DFT results

hexagonal BSi3Ta3V2 (#193) / r2SCAN meta-GGA / energy of formation: -0.74 eV/atom
hexagonal AlN2Nb (#194) / HSE06 hybrid DFT / computed band gap: 1.47 eV
Mg2Ni3O8 (C2/m) / r²SCAN+U / volume: 9.6 Å³/atom
orthorhombic Ra3Te4Zn (#62), (011) surface plane / r²SCAN+rVV10 / surface energy: 0.47 J/m2
Mg6Pd5HfBr36 (C2) / r2SCAN meta-GGA / volume: 29.9 Å³/atom
orthorhombic Al7FeO48Ta16 (#65) / r2SCAN meta-GGA / density: 8.35 g/cm³ / energy above competing phases: 53 meV/atom / cohesive energy: 7.10 eV/atom / states at Fermi level: 0.00 per eV per atom
tetragonal O10PtTi4 (#136) / r²SCAN+U / density: 5.73 g/cm³ / energy above competing phases: 15 meV/atom
Cu2Au2O3 (I41/amd), (100) surface / r2SCAN meta-GGA / work function: 5.45 eV